DFT results

| compound | space group | theory | remark | maximum atomic magnetic moment μ_max [μB] | magnetic polarization J [T] | lowest energy among non-FM spin configurations, referenced to FM [meV per magnetic atom] |
|---|---|---|---|---|---|---|
| Cr2WN4 | Fd-3m, No. 227 | PBE | - | 2.17 | 0.00 | -192 |
| Fe3Ti5O12 | P1, No. 1 | r2SCAN+U | the magnetic order is undecided | 3.42 | 0.55 | 0.5 |